Computed values

PBEsol predicts that orthorhombic NaIn2I3 (Immm, no. 71) has a direction-averaged hole mass mh (harmonic mean) of 0.403 m0, a Voigt–Reuss–Hill shear modulus of 6.39 GPa, an E_VRH of 17.14 GPa, a VRH Poisson's ratio of 0.340 and a polycrystalline longitudinal elastic wave velocity vl of 2.373 km/s.
HSE06 gives KTaO3 (Pm-3m) a calculated max. energy gap near EF of 3.565 eV and a calculated E_gap (HOMO-LUMO) of 3.565 eV. In the lab, it shows a band gap of 3.5 eV (perovskite).